When the reaction Mo((CH3)3CN)2(N(CH3)2)2* → Mo(CH3C(CH2)(CH3)N)((CH3)3CN)(N(CH3)2)2* + H* on Mo(110) precovered with 4.6 O per nm² (cell cross-section 1.75 nm^2) is calculated with RPBE//rev-vdW-DF2, the TS energy vs. gas-phase reactant is 1.73 eV and the ETS(covered) − ETS(clean), both relative to the gas phase is 1.22 eV.

We ran rev-vdW-DF2 on the reaction Ru(EtCp)2* → Ru(EtCp)* + (EtCp)* on Ru(0001) precovered with 10.1 H per nm² (cell cross-section 1.59 nm^2) (remark: this method missed its lab check on clean surfaces' barriers; the search may have missed a lower arrangement of the layer; any barrier to entering the layer is left out; DFT didn't follow the whole path) and found that its TS energy vs. gas-phase reactant is 0.24 eV.

We ran RPBE//rev-vdW-DF2 on the dissociation step *RhCl(PF3)2 → *RhCl(PF3) + *PF3 on Cl/Rh(111) with 6.4 Cl atoms per nm² already on the surface (cell cross-section 1.57 nm^2) (remark: the saddle has no imaginary mode on a rigid slab; any barrier to entering the layer is left out; the saddle is mainly another motion than the bond's breaking) and found that its TS energy vs. gas-phase reactant is 1.45 eV.